Calculations on an S atom (in SH; bonded to H, and to Ge of the surface) of the adsorbed product of the step H2S → SH* + H* (H2S dissociates at a bond to H) on unpassivated germanium (100) in the p(2×2) tilted-dimer structure (surface coverage 0.78 nm⁻²) with HSE06 ΔSCF on r2SCAN+rVV10 geometries (remark: not checked against measurements; the product may have lower forms) yield a sulfur 2p3/2 core-electron binding energy shift (ΔCEBE) from S bonded to 2 H in gaseous H2S of -3.48 eV.
Calculations on an S atom (bonded to 2 O, and to Mo of the surface) of intact adsorbed SO2 on bare Mo(110) (coverage 0.89 per nm²) with RPBE ΔSCF on r2SCAN+rVV10 geometries (remark: not checked against measurements; at best metastable, as a reacted form is lower) yield a XPS chemical shift of S 2p3/2 vs. S bonded to 2 O in SO2(g) (adsorbate-free surface work function added) of -5.82 eV.
With r2SCAN ΔSCF on r2SCAN+rVV10 geometries, we obtain for an S atom (in SH; bonded to H, and to Si of the surface) of reacted H2S (split into SH (on Si) and H (on C)) on unterminated 4H-SiC(11-20) surface (surface coverage 0.93 nm⁻²) (remark: not checked against measurements; other products may be lower) a sulfur 2p3/2 core-electron binding energy shift (ΔCEBE) from S bonded to 2 H in gaseous H2S of -3.08 eV, an initial-state contribution to the S 2p3/2 core-level shift relative to S bonded to 2 H in gas-phase H2S of -0.40 eV and a core-hole screening part of the S 2p3/2 CLS relative to S coordinated to 2 H in an isolated H2S molecule of -2.68 eV.
Calculations on an S atom (bonded to 6 F) of intact adsorbed SF6 on bare, unpassivated (-111) surface of the monoclinic polymorph of ZrO2 (surface coverage 0.75 nm⁻²) with PBEsol ΔSCF on r2SCAN+rVV10 geometries (remark: not checked against measurements; less sure, as electrons probably drifted into a level that the hole pulls down; functionals disagree widely) yield a sulfur 2p3/2 core-electron binding energy shift (ΔCEBE) from S bonded to 6 F in gaseous SF6 of -1.63 eV.
With PBEsol ΔSCF on r2SCAN+rVV10 geometries, we obtain for an S atom (bonded to 2 H, and to Hf of the surface) of intact adsorbed H2S on F/a-HfO2 at 6.7 F atoms nm⁻² (surface coverage 0.84 nm⁻²) (remark: not checked against measurements; one small patch, and a learned potential made the glass; the surface is metastable, as it has a lower form) a sulfur 2p3/2 core-electron binding energy shift (ΔCEBE) from S bonded to 2 H in gaseous H2S of 0.16 eV.
With HSE06 ΔSCF on r2SCAN+rVV10 geometries, we obtain for an S atom (in COS; bonded to C) of reacted COS (inserted into a surface Si-Si bond) on Si(100)-(2×1), with one OH and one H on each dimer, and every OH on the same side of the row (coverage 0.85 per nm²) (remark: not checked against measurements; the surface is metastable, as it has a lower form; other products may be lower; less sure, as electrons probably drifted into a level that the hole pulls down) a S 2p3/2 core-level shift (CLS) from the line of S bound to C in gas-phase COS of -4.43 eV.
Calculations on an S atom (bonded to 2 H, and to 2 Co of the surface) of intact adsorbed H2S on pristine cobalt (0001) substrate (surface coverage 1.19 nm⁻²) with RPBE ΔSCF on r2SCAN+rVV10 geometries (remark: not checked against measurements; at best metastable, as a reacted form is lower) yield a XPS chemical shift of S 2p3/2 vs. S bonded to 2 H in H2S(g) (adsorbate-free surface work function added) of -1.44 eV.